With r2SCAN+rVV10, we obtain for P-for-Si substitution at the commensurate interface of tetragonal MoSi2(110) with two-layer graphene (most open Si lattice site, one substitutional solute per 0.71 nm² of interface, 4:13 surface-cell coincidence, 13.9° rotation between lattices, graphene strain 2.1% / 1.8%) (remark: not checked against measurements; an idealized interface, with no sites tried inside the graphene) an E_seg vs. substitutional solute in bulk MoSi2 (E_seg < 0: segregation favored) of -0.37 eV.
With DFT-r2SCAN, we obtain for Mn-for-Si substitution at the (211) twin boundary in C11b MoSi2 (Si substitutional site, 2.5 Å off the boundary plane, 1 solute/0.85 nm²) (remark: not checked against measurements) an E_seg vs. substitutional solute in bulk MoSi2 (E_seg < 0: segregation favored) of -0.33 eV.
With DFT-r2SCAN, we obtain for Ru substituting for Si at the coincidence interface of tetragonal MoSi2(110) with Ti-terminated TiN(111) (solute occupying an Si site 1.4 Å from the interface plane, one per 0.71 nm², surface cells matched 4:9, rotated by 0.1°, TiN strained 0.9% and 0.6%) (remark: not checked against measurements; an idealized interface, with no sites tried inside the TiN; may not be fully relaxed) an E_seg vs. substitutional solute in bulk MoSi2 (E_seg < 0: segregation favored) of -1.64 eV.
With DFT-r2SCAN, we obtain for Si substituting for Mo at the coincidence interface of tetragonal MoSi2(110) with Si-terminated 3C-SiC(111) (antisite on the most open Mo site, 0.71 nm² per antisite atom, 4:9 surface-cell match, 0.1° rotation, SiC strain -2% and -2.3%) (remark: not checked against measurements; an idealized interface, with no sites tried inside the SiC) an E_seg vs. substitutional solute in bulk MoSi2 (E_seg < 0: segregation favored) of -3.36 eV.
With DFT-r2SCAN, we obtain for P on Mo at the coincident-site interface of tetragonal MoSi2 (110) and β Si3N4 (0001) (solute occupying the most compressed Mo site, one per 0.53 nm², surface cells matched 3:1, rotated by 29.9°, Si3N4 strained 3.1% and 2.8%) (remark: not checked against measurements; an idealized interface, with no sites tried inside the Si3N4) an E_seg vs. substitutional solute in bulk MoSi2 (E_seg < 0: segregation favored) of -4.24 eV.